Computed values

[HSE06 hybrid DFT] monoclinic ordered Na₀.₅Rb₀.₅LaTe₂ [#10]: formation energy per atom = -1.6 eV per atom
[MACE-MPA-0 (machine-learned potential)] base-centered orthorhombic (BCO) TiNi (remark: without LO-TO splitting): highest phonon wavenumber at q = 0 (without LO–TO splitting) = 215 cm^-1
[GGA-PBEsol] cubic AuSr₂As [#225]: calculated E_gap = 0.4 eV
[GGA-PBEsol] cubic Zn₄MnZr [#216]: bulk modulus B = 124 GPa
[r2SCAN+rVV10] monoclinic Sn₃O₄ [#14]: min. optical phonon freq. at Γ (imag. as negative) = 77.16 cm^-1
[HSE06+D3(BJ)] 3R-MoS₂ [#160]: calculated minimum direct energy gap = 2.195 eV
[optB88-vdW] Li3NbO4 [I4/mmm]: formation energy per atom = -2.7 eV per atom
[r2SCAN meta-GGA] orthorhombic W₃S₈O [#65]: D(E) averaged from about 0.4 eV below to about 0.4 eV above E_F = 0.462 states/eV per atom, max. Γ phonon freq. (computed cell) = 503.4 cm^-1
[GGA-PBEsol] Ir3Si2 [P-3m1]: formation energy per atom = -0.6 eV per atom
[HSE06 hybrid DFT] tetragonal ZrSc₂CdO [#123]: calculated E_gap = 0.0 eV
[HSE06 hybrid DFT] YScIn2N4 [P2/m]: calculated E_gap = 2.8 eV
[GGA-PBEsol] rhombohedral BaAs₂B₂O₇ [#155]: C13 = 55.46 GPa, C33 = 103.4 GPa, C44 = 25.04 GPa, Poisson's ratio (Voigt–Reuss–Hill average) = 0.305, longitudinal sound velocity v_l (polycrystalline) = 5.673 km s⁻¹, v_t (polycrystal) = 3.003 km s⁻¹
[HSE06 hybrid DFT] orthorhombic Al₂MgO₄ [#74]: calculated minimum direct energy gap = 6.640 eV
[rSCAN] rhombohedral Al₃Sc [#166], lattice fixed to that of YAl₃: D(E) averaged from about 0.4 eV below to about 0.4 eV above E_F = 0.374 states/eV per atom
[r2SCAN-L] trigonal Mo₄Si₂CN [#164]: formation energy per atom = -0.1 eV per atom
[GGA-PBEsol] Al2CO [I-42d], +2% uniaxial strain along [100]: min. optical phonon freq. at Γ (imag. as negative) = 261.1 cm^-1, mean phonon thermal conductivity κ_ph at a temperature of 300 K = 39.85 W/(m K), phonon thermal conductivity perpendicular to the c-axis at 300 K = 37.97 W/(m K), direction-averaged lattice contribution to the thermal conductivity at 300 K with every element isotopically pure = 39.91 W/(m K)
[r2SCAN+D3(BJ)-ATM] monoclinic SnZrBr₈ [#3]: V/N = 33 Å^3/atom
[HSE06 hybrid DFT] tetragonal PdPt₅ [#123]: calculated E_gap = 0.0 eV
[GGA-PBEsol] orthorhombic Pd₂ZrY [#38]: Poisson's ratio (Voigt–Reuss–Hill average) = 0.380, longitudinal sound velocity v_l (polycrystalline) = 4.373 km s⁻¹, v_t (polycrystal) = 1.923 km s⁻¹, Θ_D (elastic) = 238.5 K
[PET-OMat-S (machine-learned potential)] tetragonal MgGeN₂ [#122], (110) plane strained biaxially by -3.6%, remaining dimensions unchanged: E_strain = 34.95 meV atom⁻¹, average of the two in-plane principal stresses (tension taken as positive) = -13.74 GPa
[GGA-PBEsol] rhombohedral BiNbLi₂O₆ [#148]: average electron effective mass = 0.70 m₀
[HSE06 hybrid DFT] HgZnTe2 [P-4m2]: calculated E_gap = 0.9 eV
[HSE06 hybrid DFT] trigonal Zn₅MgS₄Se₂ [#156], (0001) plane strained biaxially by +2%, remaining dimensions unchanged: calculated E_gap = 2.7 eV
[r2SCAN meta-GGA] orthorhombic TiHgCu₂Se₂Te₂ [#42] (remark: without LO-TO splitting): highest phonon wavenumber at q = 0 (without LO–TO splitting) = 313 cm^-1